Simulation summary

Q: What does DFT (PBE) give for orthorhombic barium strontium ruthenium oxide (BaSrRu2O6) in Imm2, orthorhombic ((001)-plane biaxial strain: +0.5%)?
A: The magnetic moment per atom is 0.4 Bohr magnetons per atom.

Q: What does DFT (PBE) give for tetragonal LaO2TeTi in P4/mmm, tetragonal (remark: doubtful)?
A: The magnetic moment per atom is 0.0 Bohr magnetons per atom.

Q: What does r2SCAN meta-GGA give for trigonal sodium mercury nickel fluoride (NaHgNiF6) in P-31c, trigonal?
A: The magnetic moment per atom is 0.0 Bohr magnetons per atom.

Task: estimate the DFT (PBE) result for tetragonal intermetallic Fe5Co2PdNi2 in P4/mmm, tetragonal (uniaxially strained by +1.5% along [001]).
Answer: magnetic moment per atom 1.9 Bohr magnetons per atom

Task: estimate the r2SCAN meta-GGA result for Mn2CoO3 in P-3m1.
Answer: magnetic moment per atom 0.0 Bohr magnetons per atom

Task: estimate the revTPSS result for orthorhombic hafnium titanium vanadium nitride (Hf2Ti2VN5) in Imm2, orthorhombic.
Answer: magnetic moment per atom 0.1 Bohr magnetons per atom

As measured, unstrained EuS (rock-salt, Fm-3m) has a saturation moment per atom of 3.44 μB.
Task: estimate the DFT (PBEsol) result for rocksalt EuS in Fm-3m, cubic (uniaxially strained by -1.6% along [111]).
Answer: magnetic moment per atom 3.5 Bohr magnetons per atom

Task: estimate the DFT (PBEsol) result for orthorhombic Ag2AlCo2GaO6 in Pmm2, orthorhombic ((001)-plane biaxial strain: +2.4%) (remark: not the ground state).
Answer: magnetic moment per atom 0.5 Bohr magnetons per atom

Q: What does DFT-LDA give for orthorhombic strontium yttrium cobalt oxide (SrYCoO4) in Cmcm, orthorhombic (ordered Amm2 structure with 78% unlike-atom pairs)?
A: The magnetic moment per atom is 0.1 Bohr magnetons per atom.

In the lab, unstrained FePd3 (Cu3Au type (L1_2), Pm-3m) shows a saturation moment per atom of 0.975 μB.
Q: What does DFT (PBEsol) give for tetragonal intermetallic FePd3 in P4/mmm, tetragonal (in the FeCo3 lattice)?
A: The magnetic moment per atom is 0.7 Bohr magnetons per atom.

Task: estimate the DFT-LDA result for Fe3Co4PtPd4 in Pmm2 (on the lattice of Fe3Co4PtNi4).
Answer: magnetic moment per atom 1.2 Bohr magnetons per atom

Q: What does r2SCAN meta-GGA give for trigonal manganese vanadium tantalum oxide (Mn2V2Ta2O9) in P-3c1, trigonal?
A: The magnetic moment per atom is 0.0 Bohr magnetons per atom.